Simulation summary

When cubic BN (F-43m) with Se on 3.12% of the N sites (2.7×10²¹ cm⁻³) (periodic array of neutral dopants, at the undoped r2SCAN lattice, no spin-orbit coupling) is calculated with LAK on r²SCAN geometries (remark: not checked against measurements), the Ω_cell × rms electron–dopant matrix element Mkk′ for k and k′ 1.74 Å⁻¹ apart at 0.00 eV from the band edge is 56 eV Å³.
We ran ωB97M-V/SMD//B3LYP-D4 with 12 explicit outer waters on aqueous [Cd(C2H7NO)(OH)(H2O)4]⁺ (octahedral, singlet, ligand bound by 1 amine N, protonated at alcohol O; ligand, in any protonation state: ethanolamine) and found that its total IAO charge on the outer water molecules is 0.23 e.
We ran PBEsol on a single Rh adatom on Cl-terminated Si(111) (one Cl per surface Si atom) (remark: the same calculation in r2SCAN+rVV10 missed its lab check on metal adatoms; the adatom is metastable, as it's lower once it enters or rearranges the surface; it lies within the top layers, so is no ordinary adatom) and found that its adsorption energy relative to the free atom (negative = bound) is -5.911 eV.
When an ordered monolayer of the alcohol C8H18O (R-OH → RO* + H*, R = octyl, H* on a surface anion) on bare (101̄0) surface of AlN (molecular coverage 2.59 nm⁻², 2 per periodic cell) is calculated with optB88-vdW on rev-vdW-DF2 geometries (remark: not checked against measurements), the average reaction energy per adsorbate (uncoated surface and gas as reference, negative = favourable) is -4.04 eV.
We ran a mean-field microkinetic model on RPBE//rev-vdW-DF2 (worse than guessing on published processes) on thermal ALD of RuAl on Al/Ru-terminated RuAl(110) from Ru(CO)5, then AlH3(N(CH3)3) (doses: 10 Pa for 2 s then 100 Pa for 10 s, with 5 s purges) (remark: this model missed its lab check; growth from the precursor alone may be false; the model has no sink for the precursor's carbon, so any that stays limits growth; unlimited, CVD-like growth from an endless supply of gas, off the film's composition, with solid Al2O3 favoured; the co-reactant alone keeps depositing its own metal) and found that its net Al GPC at 100 °C is 1500 atoms/nm² and its net Ru GPC at 100 °C is 24 atoms/nm².
When an ordered monolayer of the sulfonic acid C6H6O3S (R-SO3H → RSO3* + ½ H2, R = phenyl) on clean Pt(111) (molecular coverage 4.28 nm⁻², 2 per periodic cell) is calculated with BEEF-vdW on rev-vdW-DF2 geometries (remark: this kind of calculation missed its lab check; such changes were mostly too negative; includes a rearrangement of the surface), the work function change upon coating is -2.62 eV.
When an O atom (bonded to 1 Ga and 3 Zn; 2.89 Å from the defect) at interstitial H (charge -1; as H on metal; nearest metals Zn at 1.6 Å, Zn at 1.6 Å, Zn at 2.8 Å, Zn at 2.9 Å and Zn at 3.2 Å) in amorphous Ga-Zn oxide (Ga:Zn = 1:5) is calculated with r2SCAN (remark: not checked against measurements; a learned potential made the glass; usually not the lowest form at this charge; includes a lasting rearrangement of the glass; without the cell's charged background, about 0.2 eV higher per unit of positive charge; with the core hole its sign may differ), the O 1s XPS binding energy shift (initial-state approximation) referenced to the mean of all O sites in the defect-free film is 0.67 eV and the initial-state O 1s core-level shift (CLS) from the same atom's binding energy in the pristine structure is 0.27 eV.
We ran r2SCAN on a complex of In incorporated on the Cd sublattice and a Te vacancy defect in sphalerite-type CdTe (charge -1, atom: In with 3 Te at 3.10 to 3.16 Å and 2 Cd at 3.66 Å, part of the defect) (remark: the vacancy's electrons may be shared out unevenly) and found that its net Bader charge on In in the ground state is 0.43 e.
When Co on Ir's site in IrO2 [P42/mnm] is calculated with optB86b-vdW on r²SCAN geometries, the local magnetic moment on Co is 0 μB.
When a complex of Si incorporated on the Al sublattice and Zr incorporated on the Al sublattice in alpha-Al₂O₃ [R3̄c, No. 167] (charge -1, spin 1/2, about C1 symmetry, nucleus: O with 2 Al at 1.71 to 1.75 Å and 1 Zr at 2.11 Å, 2.11 Å from the atom with the most spin) is calculated with HSE06 (remark: this charge is never the stable one), the isotropic ¹⁷O hyperfine constant A_iso is -4.69 MHz, the ¹⁷O anisotropic hfi parameter (A∥ − a)/2 is -7.05 MHz, the eQV_zz/h at the ¹⁷O nucleus is -3.17 MHz, the EFG asymmetry parameter η is 0.67, the Voronoi spin population of the atom is 0.070 electrons and the l = 0 projected spin population in the atom's PAW sphere is 0.001 electrons.
We ran rev-vdW-DF2 on the reaction Mo((CH₃)₃CN)2(N(CH₃)₂)2* → Mo((CH₃)₃CN)2(CH₃NCH₂)(N(CH₃)₂)* + H* on Mo(110) precovered with 14.3 Si per nm² (surface cell area 1.75 nm²) (remark: this method missed its lab check on clean surfaces' barriers; the surface itself rearranges; an adsorbed state may be short-lived) and found that its activation energy of the reverse reaction from the separately adsorbed products is 2.07 eV.
When a Zn atom (with a share of the trapped electrons; neighbours O at 1.97, 2.03 and 2.28 Å; nearest metal Ga at 2.36 Å; 2.78 Å from the defect) at interstitial H (charge -1; as a hydroxyl; nearest metals Zn at 2.2 Å, Ga at 2.2 Å, In at 2.7 Å, Zn at 2.8 Å and Ga at 3.1 Å) in amorphous multicomponent oxide with In, Ga and Zn cations in a mole ratio of 1:2:1 is calculated with r2SCAN (remark: a learned potential made the glass; metals trap two of the electrons, and in HSE06 such forms are almost never as stable as charge +1), the additional s electron count in the atom's sphere compared with its defect-free value is 0.08.
When an O vacancy (charge +2; 1.1 Å into the amorphous HfO2 from the interface; nearest its centre are O at 1.1 Å, Hf at 1.9 Å and Hf at 2.5 Å) in a stack of a-HfO₂/1L-MoS₂ heterostructure is calculated with PBEsol on HSE06+D3(BJ) geometries (remark: atoms' shifts narrowly missed their lab check; one small model of the interface; the defect has rebonded away from its first site), the O 1s ΔBE due to the defect (initial state, single atom, r = 1.1 Å from the defect centre) is 1.04 eV, the Hf 4f ΔBE due to the defect (initial state, single atom, r = 1.9 Å from the defect centre) is 0.87 eV, the Hf 4f ΔBE due to the defect (initial state, single atom, r = 2.5 Å from the defect centre) is 0.87 eV, the O 1s ΔBE due to the defect (initial state, single atom, r = 2.7 Å from the defect centre) is 0.55 eV, the S 2p ΔBE due to the defect (initial state, single atom, r = 2.9 Å from the defect centre) is 0.27 eV and the O 1s ΔBE due to the defect (initial state, single atom, r = 3.0 Å from the defect centre) is 0.38 eV.
We ran r²SCAN molecular dynamics on one impact of a neutral 50 eV Ar atom on adsorbate-free monoclinic HfO₂(1̄11) (30° from the surface normal, b = 1.97 Å from O (1.0 Å below top) and b = 0.48 Å from Hf (1.5 Å below top), T_slab = 0 K) (remark: one trajectory, not a mean) and found that its maximum depth d_max of Ar below the topmost host atom (negative above it) is 0.11 Å, its r_min(projectile–Hf) over the trajectory is 1.42 Å, its r_min(projectile–O) over the trajectory is 1.96 Å, its energy of the most energetic O recoil in the target is 2.01 eV and its energy of the most energetic Hf recoil in the target is 17.78 eV.
We ran rev-vdW-DF2 on r²SCAN+rVV10 geometries on a single CH₄ molecule on a free-standing h-BN monolayer containing a ten-atom hole of two fused rings, with one H on each of its 8 rim atoms (relaxed defect with distinct sides, one designated upper) (remark: r2SCAN+rVV10 missed its lab check on the few such cases measured) and found that its adsorption energy (in its physisorption well on the upper side on the way in, negative if bound) is -0.150 eV.
When SiH3 adsorbed on Ni-terminated δ-Ni2Si(100) (axes b < a < c) precovered with 22.9 Ni per nm² (surface cell area 1.05 nm²) is calculated with RPBE//rev-vdW-DF2 (remark: the same calculation in rev-vdW-DF2 missed its lab check on clean surfaces), the formation energy ΔEf with respect to gaseous SiH₄ and H₂ is -1.69 eV and the adsorption energy penalty vs. the clean surface (positive = weaker binding) is -0.39 eV.
We ran DD-RSH-CAM on B incorporated on the Nb sublattice in B-Nb₂O₅ (remark: a further charge may be stable) and found that its q_max (stable charge states) is 3 e and its lowest charge state that is stable is -2 e.
When an H atom (neighbours Zn at 1.57 Å (which has 3 O), In at 1.95 Å (4 O); nearest O at 2.34 and 2.54 Å) at an O vacancy with one H 3.6 Å away (charge 0; as H on metal; the missing O was bonded to 2 In and 2 Zn; the metals nearest to the vacant site are In at 1.9 Å, In at 2.2 Å, Zn at 2.3 Å, Zn at 2.5 Å and In at 3.5 Å) in amorphous multicomponent oxide with In, Ga and Zn cations in a mole ratio of 1:1:4 is calculated with HSE06 on r²SCAN geometries (remark: not checked against measurements; a learned potential made the glass; it may ionize in a larger cell; this form is never the stable one in HSE06), the ¹H isotropic hyperfine coupling constant is 5.0 MHz, the principal ¹H hyperfine coupling constant of least magnitude is 3.5 MHz, the principal ¹H hyperfine coupling constant of intermediate magnitude is 4.2 MHz and the ¹H HFCC (largest-magnitude principal component) is 7.4 MHz.
When one CH4 molecule in amorphous TiSi2O6 (at one cell's lowest site, centred 3.2 Å from the nearest atom of the undisturbed glass, closest contact H to O 2.72 Å) is calculated with PBE0-D3(BJ) on r²SCAN+rVV10 geometries (remark: not checked against measurements; a learned potential made the glass), the binding energy of the dissolved species in the host (free gas as zero, negative if bound) is -0.39 eV.
We ran PBEsol on r²SCAN+rVV10 geometries on a shorted capacitor of polar (Pca21) Hf0.5Zr0.5O2 (001) between Ta-ended TaN(111) electrodes (8 cation planes thick, ordered alloy, rock-salt TaN strained to fit the film, abrupt single-domain model, polarization counted from cubic fluorite, with 1 O added for each outermost cation at its top interface, polarized away from the top interface) (remark: not checked against measurements; an electrode reconstructed in the reference capacitor) and found that its change in electron barrier height at the top interface relative to the stoichiometric interface is -0.12 eV.
We ran PBEsol on r²SCAN geometries on vacancy-mediated migration of Fe in CW [P6̄m2, No. 187] (occupying the C lattice site, associated with a missing C atom) (remark: not checked against measurements) and found that its Eb(solute–vacancy), with Eb > 0 for attraction is 1.68 eV.
We ran LAK on r²SCAN+rVV10 geometries on 2H-WS2 (P63/mmc) with Fe on 4.17% of the W sites (7.7×10²⁰ cm⁻³) (bulk layered crystal, periodic array of neutral dopants, at the undoped r2SCAN+rVV10 lattice, site symmetry -6m2, no spin-orbit coupling) (remark: not checked against measurements; another form is close in energy, and other methods may prefer it) and found that its doping-induced shift of the lowest level of the split conduction band edge (minority spin) is -0.190 eV, its minority-spin CB edge spectral weight in the lowest split component is 10 %, its ΔE_CBM (doped − undoped, 2nd-lowest sublevel, minority spin) is -0.009 eV, its 2nd-lowest Ec sublevel spectral weight (minority spin) is 78 %, its energy shift with doping of the third-lowest level split from the conduction band edge (minority spin) is 0.082 eV and its minority-spin spectral weight of the third-lowest split conduction-band-edge level is 7 %.
When Be on Ga's site next to Mn on Ga's site in wurtzite GaN [P63mc] (charge -1, spin 2, about Cs symmetry, nucleus: Ga with 4 N at 1.94 to 1.97 Å, 3.1 Å from the atom with the most spin, mean of 2 alike) is calculated with PBEsol on HSE06 geometries, the ⁶⁹Ga quadrupole coupling constant is 5.43 MHz and the Voronoi spin population of the atom is 0.012 electrons.
We ran DD-PBE0 on HSE06 geometries on As incorporated on the O sublattice in bixbyite In₂O₃ [Ia3̄, No. 206] (charge +2, spin 1/2, about C1 symmetry, nucleus: As with 1 O at 1.79 Å and 3 In at 2.43 to 2.76 Å, part of the defect and with the most spin) (remark: this charge is never the stable one) and found that its CQ(⁷⁵As) is -304 MHz and its Voronoi spin population of the atom is 0.593 electrons.
We ran r²SCAN+rVV10 on layered hexagonal (held flat) Al0.67Sc0.33N with Y on 16.7% of the cation sites (clamped to the wurtzite phase's (0001) plane at +3% biaxial strain, one quasi-random Al24Sc16Y8N48 cell) and found that its CN_eff(Al) is 4.0, its average length of bonds to Al is 1.962 Å, its CN_eff(Sc) is 4.7, its average length of bonds to Sc is 2.128 Å, its CN_eff(Y) is 4.8 and its average length of bonds to Y is 2.245 Å.
When Ta incorporated on the Zn sublattice in MgO₂Zn [Pmc2₁, No. 26] (ordered compound, μi set to the pure elements) is calculated with HSE06 (remark: a hybrid suits this metal reservoir poorly; not checked against measurements), the ΔEf(q = +1) with the Fermi energy at the VBM is -2.37 eV.
When Cl incorporated on the O sublattice in bixbyite O₃Y₂ (charge state -1, total spin 1, approximate point group C1) is calculated with DD-PBE0 on HSE06 geometries, the combined contribution of all chlorine atoms to the net spin magnetisation is 0.01 electrons, the combined contribution of all oxygen atoms to the net spin magnetisation is 0.69 electrons and the combined contribution of all yttrium atoms to the net spin magnetisation is 1.30 electrons.
When the reaction O-SiH2(NHtBu)* + MeOH → O-SiH2(OMe)* + tBuNH2 (co-reactant's ligand exchange; following O-H* + SiH2(NHtBu)2 → O-SiH2(NHtBu)* + tBuNH2; the grafted Si is bonded to one O of the surface) on α-cristobalite SiO2(101) with 4.9 single silanols per nm² (1.63 nm² cell) is calculated with rev-vdW-DF2//r²SCAN+rVV10 (remark: not checked against measurements; the by-product is still bonded), the reaction energy ΔEr before product desorption, referenced to the separated reactants is -0.33 eV and the energy cost of releasing the product molecule from the surface into the gas phase is 0.22 eV.
When the reaction SiCl2I* → SiClI* + Cl* on Mo/Si-terminated tetragonal MoSi2(110) is calculated with harmonic transition-state theory on RPBE//rev-vdW-DF2, the base-10 logarithm of the per-site reverse rate constant in s⁻¹ at 300 °C and unit coverages is 10.6.
We ran r²SCAN+rVV10 on atomic N adsorbed on β-Si3N4(0001) with 6.0 Cl and 6.0 NH per nm² (0.67 adsorbates per nm²) (remark: at best metastable, as a reacted form is lower in r2SCAN+rVV10; a bond of the surface opens) and found that its net Bader charge of the adsorbate is -0.90 e, its adsorbate-induced shift of the vacuum level is 0.16 eV and its adsorbate spin magnetic moment from Hirshfeld partitioning (absolute value) is 0.55 μB.
We ran r²SCAN on r²SCAN+rVV10 geometries on an N atom (in C8H25HfN4; bonded to H, 2 C and Hf; donating an H bond to O) of reacted Hf(NMe2)4 (turned into C8H25HfN4 (with H from the slab, on O)) on hydroxylated wurtzite ZnO(101̄0) (OH_t 3.0 nm⁻², OH_br 3.0 nm⁻², H₂O 3.0 nm⁻²) (adsorbate coverage of 0.75 per nm²) (remark: other products may be lower) and found that its net Bader charge of the nitrogen atom in the ground state is -1.24 e, its Bader charge on N in the core-hole state, including the charge of the hole is -1.21 e and its number of electrons gained by the adsorbate on core-hole formation from Bader analysis, which overestimates the charge transfer is 0.12.
We ran HSE06 on N on O's site next to N on O's site in MgO [Fm-3m] (in its lowest form at each charge) (remark: not checked against measurements) and found that its relaxation volume for q = +3, EF at the VBM is 22.2 Å3 and its trace of the relaxation volume tensor for q = +3, EF at the CBM is 53.2 Å3.